CsRbAgSb (Ama2), +3% biaxial strain parallel to (001), zero out-of-plane strain | rSCAN | calculated lowest direct band-gap energy E_dir 1.337 eV
CsAlSe3 (Cc), +1.6% biaxial strain parallel to (001), zero out-of-plane strain | PBEsol+SOC | calculated E_gap 1.75 eV
RaInO6I (P312) | PBEsol | static k value 10.1
Sc3NiCu2 (Cmmm) | PBEsol | Debye temperature derived from elastic moduli 382.9 K
ZrTi2AgN (P4/mmm), -1% [110] uniaxial strain | PET-OMAD-S (machine-learned potential) | lowest q = 0 optical phonon frequency ν_opt (minus sign if imaginary) 122.5 1/cm
AgInGa4TeS3Se4 (Cm) | PBEsol (remark: doubtful) | average high-frequency dielectric constant 8.709 | n_avg (long-wavelength limit, mean over directions) 2.951
RbK2P (Fm-3m) | PBEsol | calculated lowest direct band-gap energy E_dir 1.024 eV
AgV4GaC2 (P-6m2) | r2SCAN | phonon-limited in-plane resistivity ρab at 300 K 23.30 μΩ-cm | ρph(300 K) along c 62.36 μΩ-cm | electron-phonon coupling strength λ 0.295 | electron MFP at 300 K 6.101 nm